Calculated properties

amorphous InGaZnO4 with 6.9 OH per nm², reaction [C6H6N]* + Hf(NMe2)4 → NMe2* + [C6H6N]Hf(NMe2)3 (Hf(NMe2)4 = tetrakis(dimethylamido)hafnium) at a full inhibitor layer of aniline (bound by aniline + OH* → C6H6N* + H2O; 4.3 per nm²), less one molecule per cell,, 1.16 nm² cell, gas at 10 Pa / transition-state theory on HSE06-D3(BJ)//r2SCAN+rVV10 (remark: not checked against measurements; its electronic state is in doubt; may be too low, as electrons probably enter the slab's coarsely sampled conduction band; one patch of a glass that a learned potential made; the slab has a lower form; with estimated vibrations) / base-10 logarithm of the per-site net rate in s⁻¹ at 150 °C, assuming no competing reactions -32.0 / base-10 logarithm of the per-site net rate in s⁻¹ at 250 °C, assuming no competing reactions -27.1 / base-10 logarithm of the per-site net rate in s⁻¹ at 350 °C, assuming no competing reactions -23.8
hydroxylated monoclinic ZrO2(-111), with 4.5 bridging OH per nm², reaction Ru(tmm)(CO)3 → Ru(tmm)(CO)2* + CO (Ru(tmm)(CO)3 = tricarbonyl(trimethylenemethane)ruthenium) at a full inhibitor layer of butanethiol (bound by BuSH + OH* → C4H9S* + H2O; 3.0 per nm²), 1.33 nm² cell, gas at 10 Pa / transition-state theory on rev-vdW-DF2//r2SCAN+rVV10 (remark: not checked against measurements; a spectator ligand has slipped on or left its metal; an unconfirmed saddle; the separated products may be too high; with estimated vibrations) / base-10 logarithm of the per-site net rate in s⁻¹ at 150 °C, assuming no competing reactions -16.9 / base-10 logarithm of the per-site net rate in s⁻¹ at 250 °C, assuming no competing reactions -13.7 / base-10 logarithm of the per-site net rate in s⁻¹ at 350 °C, assuming no competing reactions -11.6
RuCp2 adsorbed on AlN(0001), with NH2 on three in four of the top Al atoms and NH3 on the rest, coverage 1.00 per nm², intact / r2SCAN+rVV10 (remark: the slab has an unscreened polarization field) / total Bader charge summed over the adsorbate atoms, net of nuclear charge -0.01 e / vacuum level shift upon adsorption 0.13 eV
one extra H2O molecule (intact or dissociated into two OH groups) in amorphous In-Ga-Zn-O (In:Ga:Zn = 2:1:3) / DFT-HSE06 (remark: a learned potential made the glass; not checked against measurements, and a related check on crystals missed) / standard deviation over sites beside voids of the energy as two hydroxyls less that as the whole molecule 0.54 eV
the Ti adatom on Si/Ti-terminated FeB-type TiSi(010), ideal cut / DFT-r2SCAN (remark: this method missed its lab check on pure metals' adatoms; its lowest form is Ti on Si's site plus Si adatom; uses lower magnetic states in which it wasn't relaxed; this ideal face wouldn't be stable in equilibrium) / migration energy perpendicular to [001] 1.56 eV / E_f + Em, diffusion ⊥ [001], stoichiometric, 300 °C 2.55 eV / TS energy across [001] relative to the unreconstructed defect 0.94 eV
the reaction cyclo[C(CC)CHCHC(CH2)CHCH]* → cyclo[C(CC)CHCHC(CH)CHCH]* + H* on Ru(0001) / RPBE//rev-vdW-DF2 / activation energy (Ea) relative to the adsorbed reactant state 0.68 eV
reaction cyclo[CH2CH2CH2CHCHCH]* → chd* + H* on Si-terminated Mo3Si(110), chd: 1,3-cyclohexadiene / harmonic transition-state theory on r2SCAN+rVV10//rev-vdW-DF2 (remark: the same calculation in rev-vdW-DF2 missed its lab check on barriers) / log10 of the rate constant of the forward reaction in s⁻¹ at 200 °C 2.3 / log10 of the rate constant of the forward reaction in s⁻¹ at 300 °C 4.2 / log10 of the rate constant of the forward reaction in s⁻¹ at 400 °C 5.5 / log10 of the reverse reaction rate per site in s⁻¹ at unit coverages and 300 °C 7.8
amorphous SiO2 with 4.1 OH per nm², band of the torsion of OH bonded to Si (mixed with the bend of OH bonded to Hf and Si; one mode per cell) at the reacting site before the step O-H* + (O)2HfCl2* → (O)3HfCl* + HCl (earlier: HfCl4 binds at O-H and loses Cl as HCl, then the grafted group loses Cl as HCl to another O-H), 1.5 nm² cell / DFT-PBEsol (remark: not checked against measurements; one small patch, and a learned potential made the glass; rough, from few k-points) / IR intensity per cell summed over both in-plane directions 59 km/mol
rutile-based superlattice of TiO₂ and HfO₂ layered parallel to the (110) plane, cation planes per layer: 3 and 1 alternating, stress: 0, space group: Pm, axes: ideal rutile cell, a ≤ b / DFT-PBEsol (remark: not checked against measurements; the rutile cell can't hold a distortion that may lower it; the cell is polar, so this may be a frozen ferroelectric's response; undoped rutile TiO2 comes out much too soft) / formal-charge ionic polarization 8.2 μC cm⁻²
reaction C2H6* → 2 CH3* on Si-terminated MnP-type RhSi(011) (axes b < a < c) / harmonic transition-state theory on RPBE//rev-vdW-DF2 / log10 of the reverse reaction rate per site in s⁻¹ at unit coverages and 300 °C -11.9 / reactive sticking coefficient at 300 °C (log10) -21.1
CpH adsorbed on Si-terminated NbSi2(10-12) / RPBE//rev-vdW-DF2 (remark: the same calculation in rev-vdW-DF2 missed its lab check) / adsorption energy E_ads (negative = bound) -0.25 eV / formation energy relative to CH₄(g) and H₂(g) 6.25 eV
yttrium–cerium co-doped tetragonal ZrO₂ (P42/nmc), on 12.5% and 6.25% of cation sites respectively, with 3.12% of O sites vacant as compensation, fully relaxed, single Zr₂₆Y₄Ce₂O₆₂ SQS / DFT-r2SCAN (remark: not checked against measurements; the tetragonal cell is distorted, and is tetragonal only on average) / shortest edge length of the pseudo-cubic unit cell 5.154 angstrom / intermediate edge length of the pseudocubic cell 5.170 angstrom / max(apc, bpc, cpc) 5.204 angstrom
rupture of the Si–N bond of Si(NHSiH₃)₂(NH₂)-NH₂ (a molecular model of silicon nitride) by a water molecule aided by the H₂PO₄⁻ anion under aqueous conditions, 3 added explicit waters, c(etchant) = 1 mol/L, along the associative path / ωB97M-V/C-PCM//B3LYP-D4 (remark: this method missed its lab check) / Gibbs energy ΔG at 25 °C of the third intermediate (an adduct) referenced to infinitely separated reactants 17.4 kJ mol⁻¹ / ΔG(separated reactants → adduct Int4) at 25 °C -14.8 kJ mol⁻¹ / Gibbs energy at 25 °C of the fifth transition state, in which the silicon–oxygen bond breaks, measured from the separate reactants 37.5 kJ mol⁻¹ / relative free energy ΔG of the adduct IM5 at 25 °C (separated reactants taken as zero) 11.7 kJ mol⁻¹ / ΔG(isolated reactants → TS6) at 25 °C with the Si-N bond breaking in TS6 21.3 kJ mol⁻¹ / ΔG(separated reactants → product complex) at 25 °C -39.5 kJ mol⁻¹
CH3F adsorbed on W(110) / detailed balance with unit sticking on rev-vdW-DF2 (remark: this method missed its lab check on binding energies) / lg(k_des/s⁻¹) at T = 200 °C 11.9 / lg(k_des/s⁻¹) at T = 300 °C 12.3 / lg(k_des/s⁻¹) at T = 400 °C 12.5
RuO₄ on clean α-Al₂O₃(0001), non-dissociative adsorption, θ = 0.73 nm⁻² / RPBE-D3//r2SCAN+rVV10 (remark: not checked against measurements; the gap nearly closes, so it's sensitive to the cell and method) / adsorption energy (negative if bound) -1.41 eV
gas-phase dissociative ionization e⁻ + ZnMe(iPr) → Zn(iPr)⁺ + CH3 + 2 e⁻ / CCSD(T)//ωB97X-D3(BJ) (remark: not checked against measurements) / thermodynamic threshold (T = 0 K) 9.84 eV